Simulation summary

| crystal | symmetry | system | method | remark | lowest resonant phonon-scattering frequency (sharp or broad, from the scattering phase shifts) [THz] |
|---|---|---|---|---|---|
| ZnInGaO4 | R3m | Au on In's site, ordered model, charge +2 | PBEsol (partly with r²SCAN force constants) + T-matrix | not checked against measurements; the defect's scattering is probably a little low; a charged defect's resonance can depend on the cell's size; the change in the bonds probably reaches beyond the atoms calculated; the real, disordered material conducts heat much less well | 2.4 |
| beta-Si3N4 | P63/m | S on N's site, 2c (on the threefold axis) N site, charge -1 | HSE06 (partly with r²SCAN force constants) + T-matrix | not checked against measurements; the defect's scattering is probably a little low; a charged defect's resonance can depend on the cell's size; this method makes the pure crystal's conductivity far too high | 5.1 |
| zinc-blende AsGa | F$\bar{4}$3m, #216 | Bi incorporated on the Ga sublattice (Bi$_\text{Ga}$), neutral charge state | PBEsol (partly with r²SCAN force constants) + T-matrix | not checked against measurements; from a small supercell, whose images affect the defect strongly | 1.1 |
| zinc-blende BP | - | C at an interstitial site (C$_\text{i}$), charge state +1, 1 unpaired electron | PBEsol (partly with r²SCAN force constants) + T-matrix | not checked against measurements; leaves out scattering by the defect's spin or reorientation; from a small supercell, whose images affect the defect strongly | 5.3 |